Calculated properties

[optB88-vdW//r²SCAN+rVV10] clean Ru(0001) surface, reaction [C4H9S]* + HfCl4 → Cl* + [C4H9S]HfCl3 at a full inhibitor layer of butanethiol (bound by BuSH → C4H9S* + ½ H2; 5.7 per nm²), slab cell with a surface area of 1.57 nm² (remark: not checked against measurements; the separated products may be too high): reaction energy (from the separated reactants to the separated products) = 1.30 eV
[optB88-vdW//rev-vdW-DF2] PF3* → PF2* + F* on Ni/Si-terminated NiSi(111) (remark: not checked against measurements): reaction energy (each species adsorbed separately) = -1.13 eV
[rev-vdW-DF2//r²SCAN+rVV10] non-crystalline SiO2 with 4.1 surface OH groups per square nanometer, reaction O-H* + SiMe3(OMe) → O-SiMe3* + MeOH (SiMe3(OMe) = methoxytrimethylsilane), slab cell with a surface area of 1.45 nm² (remark: not checked against measurements; one patch of a glass that a learned potential made; the slab has a lower form): reaction energy (from the separated reactants to the adsorbed products) = -0.77 eV, reaction energy (from the separated reactants to the separated products) = -0.35 eV, desorption energy of the gaseous product = 0.42 eV
[RPBE//r²SCAN+rVV10] clean Cu(111) surface, etch step XeF2(g) → F (on 3 Cu) + XeF (on 2 Cu) (XeF2 breaking its Xe-F bond), A = 0.88 nm² per surface cell (remark: not checked against measurements): reaction energy (from the separated reactants to the product) = -1.07 eV
[r²SCAN+rVV10//rev-vdW-DF2] reaction Ti(CH3CH(CH2)CH3)(CH3)Cl2* → Ti(CH3C(CH2)CH3)(CH3)Cl2* + H* on Al-terminated γ-TiAl(110) (remark: this method puts whole depositions too far uphill; the slab's lower magnetic state isn't used): reaction energy (each species adsorbed separately) = 0.18 eV
[rev-vdW-DF2] *CH3NH → *CH2NH + *H over Mo(321) (remark: not checked against measurements): reaction energy (each species adsorbed separately) = -0.23 eV
[r²SCAN+rVV10//rev-vdW-DF2] SiCl3F* → SiCl2F* + Cl* on the Si-terminated NbSi2(10-12) surface (remark: not checked against measurements): reaction energy (each species adsorbed separately) = -1.03 eV
[optB88-vdW//rev-vdW-DF2] 1,3-CHD* → cyclo[CH2CHCHCHCHCH]* + H* on the Ni(111) surface, chd: 1,3-cyclohexadiene (remark: not checked against measurements): reaction energy (each species adsorbed separately) = -0.47 eV
[RPBE//rev-vdW-DF2] the reaction Al(N(CH3)2)3F* → Al(N(CH3)2)2F* + N(CH3)2* on Al/Ir-terminated IrAl(110) (remark: this method puts whole depositions too far uphill): reaction energy (each species adsorbed separately) = -0.87 eV
[r²SCAN+rVV10//rev-vdW-DF2] *CH2OH → *CHOH + *H over Pt(111) (remark: not checked against measurements): reaction energy (each species adsorbed separately) = -0.38 eV
[r²SCAN+rVV10//rev-vdW-DF2] the reaction SiF4* → SiF3* + F* on Si-terminated NiSi2(111) (remark: not checked against measurements): reaction energy (each species adsorbed separately) = -0.65 eV
[RPBE//r²SCAN+rVV10] bare amorphous InGaZnO4, reaction Ta(NMe2)5 → Ta(NMe2)4* + NMe2* (dissociative adsorption), lateral cell area of 1.16 nm² (remark: not checked against measurements; one patch of a glass that a learned potential made; other bonds change too): reaction energy (from the separated reactants to the product) = -0.74 eV